At the r2SCAN+rVV10 level, orthorhombic AuPClF₃ (Pnma) shows a formation energy of -1.90 eV per atom.
At the DFT (r2SCAN) level, orthorhombic CePdGa₃ (Cmcm) shows a formation energy of -0.77 eV per atom.
At the r2SCAN+rVV10 level, PdAu2Te4 (Imma) shows a formation energy of -0.09 eV per atom.
At the DFT (r2SCAN) level, rhombohedral Na₂MgGeCl₆ (R3) shows a formation energy of -1.72 eV per atom.
At the r2SCAN+rVV10 level, triclinic C₁₁H₁₅Cl₂NO₆ (P1̄) shows a formation energy of -0.42 eV per atom.
According to DFT (r2SCAN), TiPd5Sb (P4/mmm) has a formation energy of -0.54 eV per atom.
At the r2SCAN+rVV10 level, triclinic MnP₂S₈ (P1̄) shows a formation energy of -0.31 eV per atom.
According to DFT (r2SCAN), Ge14Si15P3 (P1) has a formation energy of 0.06 eV per atom.
According to DFT (r2SCAN), tetragonal Ca₂Ni₄RhGe₃ (P4̄m2) has a formation energy of -0.46 eV per atom.
At the r2SCAN+rVV10 level, rhombohedral CuAsTeSe (R3m) shows a formation energy of 0.02 eV per atom.
According to DFT (r2SCAN), monoclinic AgSn₂GeSe₄ (P2/m) has a formation energy of -0.29 eV per atom.
According to DFT (r2SCAN), triclinic ZnSnF₄ (P1̄) has a formation energy of -2.48 eV per atom.